Li2SrGeO4 (P3121) by r²SCAN -> compression modulus 89 GPa
CaZrO3(11-26) surface (R3c, rhombohedral) by r²SCAN -> surface energy per unit area 1.53 J/m^2
Mn2RuIr3(103) surface (P4/mmm, tetragonal) by PET-MAD -> adsorption energy of intact N2 from a machine-learned potential, with geometries optimized by the same potential -0.85 eV
RuTeSe (R-3), no spin by r2SCAN+rVV10 -> ΔE_f -0.43 eV atom⁻¹
Co9PtAl5Te2 (I4mm) by r²SCAN (remark: the magnetic order is undecided) -> maximum local magnetic moment 2.24 μB, volume magnetization μ_0M 0.40 T, modulus of the electron spin polarization P(E_F) 19 %, magnetic energy difference ΔE = E_other − E_FM (lowest-energy other order) 1 meV per magnetic atom
Ba2CoSbO6 (P-6m2, hexagonal) by r2SCAN+U -> ΔE_f -2.23 eV atom⁻¹
KLuO2(0001) surface (R-3m, rhombohedral) by r2SCAN+rVV10 -> semi-local DFT ionization potential (IP) 1.09 eV, semilocal EA -3.10 eV
Zn3BeTe4 (P-43m, cubic) by r2SCAN+rVV10 -> compression modulus 54 GPa
rock-salt CoO by HSE06 -> calculated E_gap 3.51 eV
NbAg (Cmme, orthorhombic) by r²SCAN -> ΔE_f 0.09 eV atom⁻¹
Ni5Ta4O15 (R-3, rhombohedral) by r²SCAN -> shear modulus 70 GPa, elastic modulus (E) 186 GPa
Ta2W7 (P-1, triclinic) by r²SCAN -> magnetic moment per atom 0.00 μB per atom
Rb3Mg4Au3Sb2O12 (C2/m, monoclinic) by r²SCAN -> compression modulus 108 GPa
Mn2RuCu (P4/mmm, tetragonal) by r²SCAN -> V/N 13.2 Å³ per atom
Sc13Ru7IrPt6Si (P1), (101) surface by r²SCAN -> surface energy per unit area 2.05 J/m^2
CdPa2O6 (P-31m, trigonal), ISPIN = 1 by r²SCAN -> calculated minimum vertical gap between the valence and conduction bands 3.64 eV
Ca5V3O13 (P-6) by r²SCAN -> r2SCAN-calculated ε_inf 3.38
CuAl2Cr3S8 (R3m, rhombohedral) by HSE06 -> calculated minimum vertical gap between the valence and conduction bands 2.14 eV
Sr2N (P6_3mc, hexagonal) by r2SCAN+rVV10 -> density 3.57 g/cm³, formation energy with respect to competing phases -93 meV per atom, E_coh per atom 3.62 eV atom⁻¹, total DOS at the Fermi energy 0.29 per eV per atom; vs lab value: Sr2N (R-3m): density = 3.547 g/cm³ (X-ray)
PtTe5 (P2/m) by r2SCAN+rVV10 -> density 7.91 g/cm³, formation energy with respect to competing phases 39 meV per atom, E_coh per atom 3.28 eV atom⁻¹, total DOS at the Fermi energy 0.27 per eV per atom
Na12Nb4O15(O2) (P1, triclinic) by HSE06 -> calculated energy gap including spin-orbit interaction 4.90 eV, formation energy with respect to competing phases 37 meV per atom
Zr5Ni6Sn5 (I-4m2), (001) surface, no spin by r²SCAN -> surface energy per unit area 1.74 J/m^2
ScTi2Mo2Ru2 (R-3m, rhombohedral) by r²SCAN -> ΔE_f -0.46 eV atom⁻¹
Yb3Ni7B2 (P63/mmc) by r²SCAN -> magnetic moment per atom 0.00 μB per atom